{"formula": "a shorted capacitor of polar (Pca21) Hf0.5Zr0.5O2 (001) between Mo(110) electrodes", "case": "8 cation planes thick, ordered alloy, bcc Mo strained to fit the film, abrupt single-domain model, polarization counted from cubic fluorite, with 1/6 O removed for each outermost cation at its top interface, at the top electrode", "xc": "RPBE on r²SCAN+rVV10 geometries", "remark": "the same calculation in r2SCAN+rVV10 missed its lab check; includes any change in the interface's bonding", "n-type Schottky barrier for P away from the electrode relative to P toward it [eV]": 0.00}
{"formula": "a shorted capacitor of wurtzite AlN (0001) between Pt(111) electrodes", "case": "8 cation planes thick, fcc Pt strained to fit the film, single domain, with 1/3 O added for each outermost cation at its top interface, at the bottom electrode", "xc": "PBEsol on r²SCAN+rVV10 geometries", "remark": "the same calculation in r2SCAN+rVV10 missed its lab check; an electrode reconstructed; an interface reacted; includes any change in the interface's bonding", "n-type Schottky barrier for P away from the electrode relative to P toward it [eV]": -0.01}
{"formula": "polar tetragonal (P4mm) PbTiO3(001) slab between the (001) faces of two short-circuited platinum electrodes", "case": "17 cation planes thick, ending in PbO, fcc Pt strained to fit the film, abrupt single-domain model, with Ba in place of all the outermost cations at its top interface, at the bottom electrode", "xc": "PBEsol on r²SCAN+rVV10 geometries", "remark": "the same calculation in r2SCAN+rVV10 missed its lab check; carriers spilled into the film in r2SCAN+rVV10, so barriers and fields reflect a pinned band edge, not the interface; includes any change in the interface's bonding", "n-type Schottky barrier for P away from the electrode relative to P toward it [eV]": 0.22}
{"formula": "metal-ferroelectric-metal stack of (001)-oriented Pca2_1 Hf0.5Zr0.5O2 and Si-terminated MoSi2(001) at zero bias", "case": "8 cation planes thick, ordered alloy, tetragonal MoSi2 strained to fit the film, abrupt single-domain model, polarization counted from cubic fluorite", "xc": "r²SCAN+rVV10", "remark": "this method missed its lab check; includes any change in the interface's bonding", "n-type Schottky barrier for P away from the electrode relative to P toward it [eV]": -0.96, "screening length λ_eff [Å]": -0.065}
{"formula": "RuAl(110)/FE-Hf0.5Zr0.5O2(001) (Pca2_1)/RuAl(110) junction at zero bias (short circuit)", "case": "8 cation planes thick, ordered alloy, CsCl-type RuAl strained to fit the film, abrupt single-domain model, polarization counted from cubic fluorite, with 1/2 F added for each outermost cation at its top interface, at the top electrode", "xc": "PBEsol on r²SCAN+rVV10 geometries", "remark": "the same calculation in r2SCAN+rVV10 missed its lab check; includes any change in the interface's bonding", "n-type Schottky barrier for P away from the electrode relative to P toward it [eV]": -0.56}
{"formula": "polar tetragonal (P4mm) PbTiO3(001) slab between the (001) faces of two short-circuited iridium electrodes", "case": "16 cation planes thick, ending in TiO2 below and PbO above, fcc Ir strained to fit the film, abrupt single-domain model, at the top electrode", "xc": "RPBE on r²SCAN+rVV10 geometries", "remark": "the same calculation in r2SCAN+rVV10 missed its lab check; carriers spilled into the film in r2SCAN+rVV10, so barriers and fields reflect a pinned band edge, not the interface; includes any change in the interface's bonding", "n-type Schottky barrier for P away from the electrode relative to P toward it [eV]": -0.21}
{"formula": "wurtzite Al0.67Sc0.33N(0001) film sandwiched between two Mo(110) electrodes under short-circuit boundary conditions", "case": "8 cation planes thick, ordered alloy with zigzag chains of the rarer cation, bcc Mo strained to fit the film, abrupt single-domain model, with Ta in place of the metal of the electrode's first plane at its top interface, at the top electrode", "xc": "r²SCAN+rVV10", "remark": "this method missed its lab check; includes any change in the interface's bonding", "n-type Schottky barrier for P away from the electrode relative to P toward it [eV]": -0.72, "screening length λ_eff [Å]": -0.029}
{"formula": "W/o-Hf0.5Zr0.5O2/W stack in short circuit ((001)-oriented Pca2_1 film, (110)-oriented metal)", "case": "8 cation planes thick, ordered alloy, bcc W strained to fit the film, abrupt single-domain model, polarization counted from cubic fluorite, with 1/2 F added for each outermost cation at its top interface, at the top electrode", "xc": "PBEsol with a finer k-mesh on r²SCAN+rVV10 geometries", "remark": "the same calculation in r2SCAN+rVV10 missed its lab check; includes any change in the interface's bonding", "n-type Schottky barrier for P away from the electrode relative to P toward it [eV]": -0.74}
{"formula": "a shorted capacitor of polar (Pca21) Hf0.5Zr0.5O2 (001) between IrAl(110) electrodes", "case": "8 cation planes thick, ordered alloy, CsCl-type IrAl strained to fit the film, abrupt single-domain model, polarization counted from cubic fluorite", "xc": "LDA on r²SCAN+rVV10 geometries", "remark": "the same calculation in r2SCAN+rVV10 missed its lab check; includes any change in the interface's bonding", "n-type Schottky barrier for P away from the electrode relative to P toward it [eV]": -0.27}
{"formula": "polar tetragonal (P4mm) PbZr0.5Ti0.5O3(001) slab between the (001) faces of two short-circuited iridium electrodes", "case": "17 cation planes thick, ending in PbO, ordered alloy, fcc Ir strained to fit the film, abrupt single-domain model", "xc": "RPBE on r²SCAN+rVV10 geometries", "remark": "the same calculation in r2SCAN+rVV10 missed its lab check; includes any change in the interface's bonding", "n-type Schottky barrier for P away from the electrode relative to P toward it [eV]": -0.07}
{"formula": "short-circuited NbN(111)/Pca2_1-Hf0.5Zr0.5O2(001)/NbN(111) heterostructure with each electrode terminated by its Nb plane", "case": "8 cation planes thick, ordered alloy, rock-salt NbN strained to fit the film, abrupt single-domain model, polarization counted from cubic fluorite", "xc": "RPBE on r²SCAN+rVV10 geometries", "remark": "the same calculation in r2SCAN+rVV10 missed its lab check; an electrode reconstructed; a band edge may be pinned at the Fermi level; electrons in the film probably pin an interface's barrier; includes any change in the interface's bonding", "n-type Schottky barrier for P away from the electrode relative to P toward it [eV]": 0.49}
{"formula": "short-circuited NiAl(001)/Ga0.67Sc0.33N(0001)/NiAl(001) capacitor with a wurtzite film and Ni-terminated electrodes", "case": "8 cation planes thick, ordered alloy with zigzag chains of the rarer cation, CsCl-type NiAl strained to fit the film, abrupt single-domain model", "xc": "PBEsol with a finer k-mesh on r²SCAN+rVV10 geometries", "remark": "the same calculation in r2SCAN+rVV10 missed its lab check; includes any change in the interface's bonding", "n-type Schottky barrier for P away from the electrode relative to P toward it [eV]": 0.44}
{"formula": "wurtzite Al0.67Sc0.33N(0001) film sandwiched between two Pt(111) electrodes under short-circuit boundary conditions", "case": "8 cation planes thick, ordered alloy with zigzag chains of the rarer cation, fcc Pt strained to fit the film, abrupt single-domain model, with Sc in place of all the outermost cations at its top interface, at the bottom electrode", "xc": "spin-polarized r²SCAN+rVV10 on geometries relaxed without spin", "remark": "the same calculation in r2SCAN+rVV10 missed its lab check; includes any change in the interface's bonding", "n-type Schottky barrier for P away from the electrode relative to P toward it [eV]": -0.15}
{"formula": "short-circuited TiN(111)/Pca2_1-Hf0.5Zr0.5O2(001)/TiN(111) heterostructure with each electrode terminated by its Ti plane", "case": "8 cation planes thick, ordered alloy, rock-salt TiN strained to fit the film, abrupt single-domain model, polarization counted from cubic fluorite, with Sc in place of all the outermost cations and 1/2 O removed for each outermost cation at its top interface, at the bottom electrode", "xc": "r²SCAN+rVV10", "remark": "this method missed its lab check; electrons in the film probably pin an interface's barrier; includes any change in the interface's bonding", "n-type Schottky barrier for P away from the electrode relative to P toward it [eV]": 0.45}
{"formula": "a shorted capacitor of tetragonal (P4mm) PbZr0.5Ti0.5O3 (001) between Ru(0001) electrodes", "case": "11 cation planes thick, ending in PbO, ordered alloy, hcp Ru strained to fit the film, single domain", "xc": "RPBE on r²SCAN+rVV10 geometries", "remark": "the same calculation in r2SCAN+rVV10 missed its lab check; an interface reacted; includes any change in the interface's bonding", "n-type Schottky barrier for P away from the electrode relative to P toward it [eV]": -0.58}
{"formula": "Ni/o-Hf0.5Zr0.5O2/Ni stack in short circuit ((001)-oriented Pca2_1 film, (111)-oriented metal)", "case": "8 cation planes thick, ordered alloy, fcc Ni strained to fit the film, abrupt single-domain model, polarization counted from cubic fluorite", "xc": "PBEsol on r²SCAN+rVV10 geometries", "remark": "the same calculation in r2SCAN+rVV10 missed its lab check; includes any change in the interface's bonding", "n-type Schottky barrier for P away from the electrode relative to P toward it [eV]": -0.67}
{"formula": "wurtzite Al0.86Sc0.14N(0001) film sandwiched between two Al(111) electrodes under short-circuit boundary conditions", "case": "8 cation planes thick, ordered alloy with zigzag chains of the rarer cation, fcc Al strained to fit the film, abrupt single-domain model", "xc": "LDA on r²SCAN+rVV10 geometries", "remark": "the same calculation in r2SCAN+rVV10 missed its lab check; an electrode reconstructed; includes any change in the interface's bonding", "n-type Schottky barrier for P away from the electrode relative to P toward it [eV]": -0.21}
{"formula": "a shorted capacitor of polar (Pca21) HfO2 (001) between W(110) electrodes", "case": "8 cation planes thick, bcc W strained to fit the film, abrupt single-domain model, polarization counted from cubic fluorite, with 1/2 H added for each outermost cation at its top interface, at the bottom electrode", "xc": "r²SCAN+rVV10", "remark": "this method missed its lab check; includes any change in the interface's bonding", "n-type Schottky barrier for P away from the electrode relative to P toward it [eV]": -0.48, "screening length λ_eff [Å]": -0.037}
{"formula": "WZ Al0.86B0.14N(0001) between (0001)-oriented titanium plates with no voltage across them", "case": "8 cation planes thick, ordered alloy with zigzag chains of the rarer cation, hcp Ti strained to fit the film, single domain", "xc": "PBEsol with a finer k-mesh on r²SCAN+rVV10 geometries", "remark": "the same calculation in r2SCAN+rVV10 missed its lab check; an electrode reconstructed; an interface reacted; includes any change in the interface's bonding", "n-type Schottky barrier for P away from the electrode relative to P toward it [eV]": -0.02}
{"formula": "short-circuited capacitor of wurtzite Al0.67Sc0.33N (0001) between a Mo(110) bottom electrode and a W(110) top electrode", "case": "8 cation planes thick, ordered alloy with zigzag chains of the rarer cation, bcc Mo and bcc W strained to fit the film, abrupt single-domain model, at the bottom electrode", "xc": "PBEsol on r²SCAN+rVV10 geometries", "remark": "the same calculation in r2SCAN+rVV10 missed its lab check; includes any change in the interface's bonding", "n-type Schottky barrier for P away from the electrode relative to P toward it [eV]": -0.30}
{"formula": "a shorted capacitor of wurtzite AlN (0001) between Cr(111) electrodes", "case": "8 cation planes thick, bcc Cr strained to fit the film, abrupt single-domain model", "xc": "RPBE on r²SCAN+rVV10 geometries", "remark": "the same calculation in r2SCAN+rVV10 missed its lab check; an electrode reconstructed; includes any change in the interface's bonding", "n-type Schottky barrier for P away from the electrode relative to P toward it [eV]": -0.41}
{"formula": "polar tetragonal (P4mm) PbZr0.5Ti0.5O3(001) slab between the (001) faces of two short-circuited vanadium electrodes", "case": "16 cation planes thick, ending in (Zr,Ti)O2 below and PbO above, ordered alloy, bcc V strained to fit the film, single domain, at the bottom electrode", "xc": "r²SCAN+rVV10", "remark": "this method missed its lab check; the electrode is strained by up to 5.3%; a band edge is near the Fermi level in r2SCAN+rVV10, so carriers may spill into the film; an interface reacted; carriers spilled into the film in r2SCAN+rVV10, so barriers and fields reflect a pinned band edge, not the interface; includes any change in the interface's bonding", "n-type Schottky barrier for P away from the electrode relative to P toward it [eV]": 0.48, "screening length λ_eff [Å]": 0.027}
{"formula": "short-circuited RhAl/PbZr0.5Ti0.5O3/RhAl (001) heterostructure with Rh-terminated RhAl and with PbZr0.5Ti0.5O3 in the tetragonal P4mm phase", "case": "17 cation planes thick, ending in (Zr,Ti)O2, ordered alloy, CsCl-type RhAl strained to fit the film, abrupt single-domain model", "xc": "PBEsol on r²SCAN+rVV10 geometries", "remark": "the same calculation in r2SCAN+rVV10 missed its lab check; the electrode is strained by up to 5.2%; carriers spilled into the film in r2SCAN+rVV10, so barriers and fields reflect a pinned band edge, not the interface; includes any change in the interface's bonding", "n-type Schottky barrier for P away from the electrode relative to P toward it [eV]": 1.32}
{"formula": "short-circuited ZrB2(0001)/Pca2_1-ZrO2(001)/ZrB2(0001) heterostructure with each electrode terminated by its B plane", "case": "8 cation planes thick, AlB2-type ZrB2 strained to fit the film, abrupt single-domain model, polarization counted from cubic fluorite", "xc": "RPBE on r²SCAN+rVV10 geometries", "remark": "the same calculation in r2SCAN+rVV10 missed its lab check; includes any change in the interface's bonding", "n-type Schottky barrier for P away from the electrode relative to P toward it [eV]": -0.48}
{"formula": "wurtzite Ga0.67Sc0.33N(0001) sandwiched between short-circuited B-terminated ZrB2(0001) electrodes", "case": "8 cation planes thick, ordered alloy with zigzag chains of the rarer cation, AlB2-type ZrB2 strained to fit the film, abrupt single-domain model", "xc": "LDA on r²SCAN+rVV10 geometries", "remark": "the same calculation in r2SCAN+rVV10 missed its lab check; includes any change in the interface's bonding", "n-type Schottky barrier for P away from the electrode relative to P toward it [eV]": -0.86}
{"formula": "a shorted capacitor of tetragonal (P4mm) PbTiO3 (001) between Au(001) electrodes", "case": "17 cation planes thick, ending in PbO, fcc Au strained to fit the film, abrupt single-domain model", "xc": "TASK on r²SCAN+rVV10 geometries", "remark": "the same calculation in r2SCAN+rVV10 missed its lab check; the electrode is strained by up to 5.7%; includes any change in the interface's bonding", "n-type Schottky barrier for P away from the electrode relative to P toward it [eV]": 1.39}
{"formula": "short-circuited ZrN(111)/Al0.75Y0.25N(0001)/ZrN(111) capacitor with a wurtzite film and Zr-terminated electrodes", "case": "8 cation planes thick, ordered alloy with zigzag chains of the rarer cation, rock-salt ZrN strained to fit the film, abrupt single-domain model", "xc": "PBEsol with a finer k-mesh on r²SCAN+rVV10 geometries", "remark": "the same calculation in r2SCAN+rVV10 missed its lab check; carriers spilled into the film in r2SCAN+rVV10, so barriers and fields reflect a pinned band edge, not the interface; includes any change in the interface's bonding", "n-type Schottky barrier for P away from the electrode relative to P toward it [eV]": -1.56}
{"formula": "short-circuited RuO2(100)/Pca2_1-Hf0.5Zr0.5O2(001)/RuO2(100) heterostructure with each electrode terminated by its O plane", "case": "8 cation planes thick, ordered alloy, rutile RuO2 strained to fit the film, abrupt single-domain model, polarization counted from cubic fluorite, with 1/2 H added for each outermost cation at its top interface, at the top electrode", "xc": "spin-polarized r²SCAN+rVV10 on geometries relaxed without spin", "remark": "the same calculation in r2SCAN+rVV10 missed its lab check; an electrode reconstructed; sensitive to spin; includes any change in the interface's bonding", "n-type Schottky barrier for P away from the electrode relative to P toward it [eV]": 0.93}
{"formula": "W/o-ZrO2/W stack in short circuit ((001)-oriented Pca2_1 film, (110)-oriented metal)", "case": "8 cation planes thick, bcc W strained to fit the film, abrupt single-domain model, polarization counted from cubic fluorite, with 1/2 O removed and 1/2 N added for each outermost cation at its top interface, at the top electrode", "xc": "PBEsol with a finer k-mesh on r²SCAN+rVV10 geometries", "remark": "the same calculation in r2SCAN+rVV10 missed its lab check; includes any change in the interface's bonding", "n-type Schottky barrier for P away from the electrode relative to P toward it [eV]": 0.10}
{"formula": "Re/o-ZrO2/Re stack in short circuit ((111)-oriented Pca2_1 film, (0001)-oriented metal)", "case": "6 cation planes thick, hcp Re strained to fit the film, abrupt single-domain model, polarization counted from cubic fluorite", "xc": "RPBE on r²SCAN+rVV10 geometries", "remark": "the same calculation in r2SCAN+rVV10 missed its lab check; includes any change in the interface's bonding", "n-type Schottky barrier for P away from the electrode relative to P toward it [eV]": 0.19}
{"formula": "Ru/o-Hf0.5Zr0.5O2/Ru stack in short circuit ((111)-oriented Pca2_1 film, (0001)-oriented metal)", "case": "6 cation planes thick, ordered alloy, hcp Ru strained to fit the film, abrupt single-domain model, polarization counted from cubic fluorite, with W in place of the metal of the electrode's first plane at its top interface, at the top electrode", "xc": "TASK on r²SCAN+rVV10 geometries", "remark": "the same calculation in r2SCAN+rVV10 missed its lab check; includes any change in the interface's bonding", "n-type Schottky barrier for P away from the electrode relative to P toward it [eV]": 0.35}
{"formula": "polar tetragonal (P4mm) BaTiO3(001) slab between the (001) faces of two short-circuited platinum electrodes", "case": "17 cation planes thick, ending in BaO, fcc Pt strained to fit the film, abrupt single-domain model, with Pb in place of all the outermost cations at its top interface, at the top electrode", "xc": "RPBE on r²SCAN+rVV10 geometries", "remark": "the same calculation in r2SCAN+rVV10 missed its lab check; includes any change in the interface's bonding", "n-type Schottky barrier for P away from the electrode relative to P toward it [eV]": 0.26}